r²SCAN gives a neutral oxygen monovacancy in Cu₅O₁₃Sc₅ (space group #1) (Wyckoff position 1a at (0.9, 0.05, 0.8), O-rich limit) an unrelaxed formation energy E_f of 2.01 eV and a net moment change of 2 μB.
r²SCAN predicts that a neutral tellurium monovacancy in keithconnite (Pd₂₀Te₇) (Wyckoff position 3a at (0, 0, 0), Te-rich limit) has an unrelaxed formation energy E_f of 2.43 eV and a net moment change of 0.0 μB.
r²SCAN predicts that a neutral niobium monovacancy in Ba₂Nb₅O₉ (space group #123) (2h position, fractional coordinates 0.5, 0.5, 0.34, under niobium-rich conditions) has an unrelaxed formation energy E_f of 4.25 eV and a net moment change of 0.0 μB.
r2SCAN+rVV10 gives a neutral arsenic monovacancy in As₂BaIn₂ (space group #10) (Wyckoff position 2n (0.23, 0.5, 0.03), As-rich limit) an unrelaxed formation energy E_f of 3.10 eV.
r²SCAN predicts that a neutral cobalt monovacancy in CoCrSi (space group #62) (Co-rich) has an unrelaxed formation energy E_f of 2.42 eV.
r2SCAN+rVV10 predicts that a neutral Nd vacancy in La2Nd2H (space group P4/mmm) (site 1a at 0 0 0, Nd-rich) has an unrelaxed formation energy E_f of 1.69 eV.
r²SCAN gives a neutral Mo vacancy in Mo2Ni9Zn (space group P4/mmm) (Mo-rich) an unrelaxed formation energy E_f of 0.26 eV.
r²SCAN gives a neutral aluminum monovacancy in zinc aluminate spinel (space group #227) (Al-rich) an unrelaxed formation energy E_f of 13.73 eV and a net moment change of 3 μB.
r²SCAN predicts that a neutral oxygen monovacancy in SrSnO₃ (strontium tin oxide) (space group #74) (8g site at (0.25, 0.04, 0.25), under O-rich conditions) (remark: Another defect let the crystal relax to a form that is 3 meV per atom lower, so the crystal is unstable at 0 K, and these numbers are for the undistorted form) has an unrelaxed formation energy E_f of 4.91 eV and a net moment change of 0.0 μB.
r²SCAN gives a neutral hafnium monovacancy in Hf₃N₄Sc₂ (space group #164) (Wyckoff position 1a at (0, 0, 0), Hf-rich limit) an unrelaxed formation energy E_f of 5.62 eV and a net moment change of 0.0 μB.
r²SCAN predicts that a neutral lanthanum monovacancy in IrLa₃ (space group #62) (Wyckoff 8d, x = 0.16, y = 0.07, z = 0.68, lanthanum-rich growth) has an unrelaxed formation energy E_f of 2.53 eV and a net moment change of -2.5 μB.
r²SCAN predicts that a neutral N vacancy in Zr4Ni2N (space group Fd-3m) (N-rich) has an unrelaxed formation energy E_f of 4.84 eV and a net moment change of 0.0 μB.
r²SCAN predicts that a neutral Zr vacancy in Sr7Zr(BO3)6 (space group R-3) (Zr-rich) has an unrelaxed formation energy E_f of 16.94 eV and a net moment change of 4 μB.
r2SCAN+rVV10 gives a neutral Cu vacancy in CuHg2GaTe4 (space group I-42m) (Cu-rich) an unrelaxed formation energy E_f of 0.32 eV.
r²SCAN gives a neutral Sr vacancy in Sr2RhO4 (space group I41/acd) (Sr-rich) an unrelaxed formation energy E_f of 8.36 eV and a net moment change of 2 μB.
r²SCAN predicts that a neutral Sc vacancy in LiMnSc4S8 (space group Cm) (site 2a at 0.76 0 0.27, Sc-rich) has an unrelaxed formation energy E_f of 7.57 eV and a net moment change of -3 μB.